Simulation summary

Within PET-MAD-S 1.6 (machine-learned potential), monoclinic Ba2Cu2BiS5 (space group C2/m) (remark: without LO-TO splitting) is found to have an ω_max(Γ) of 333 cm^-1. Within DFT-PBEsol, tetragonal MoCo2Pt (space group I-4m2) (remark: without LO-TO splitting) is found to have an ω_max(Γ) of 236 cm^-1.